hydroxyl-covered monoclinic HfO<sub>2</sub>(-111) with OH densities of 2.3 nm⁻² (terminal) and 2.3 nm⁻² (bridging), surface Hf atom (bonded to 6 O, and to O of the adsorbate; 2.0 Å below the adsorbate-free surface's top heavy atom) beside the adsorbed product of the step O-HfI3* + H2O → O-HfI2(OH)* + HI (earlier: HfI4 binds at O-H and loses I as HI), coverage 0.76 per nm² | PBEsol ΔSCF on r2SCAN+rVV10 geometries (remark: its lab check passed, but had no case like this; its calibration, in a metal, may not carry over; the product may have lower forms; less sure for a transition metal in a compound) | Hf 4f7/2 core ionization energy (relative to the vacuum level of the surface with no adsorbate, calibrated using one experimental peak): 21.04 eV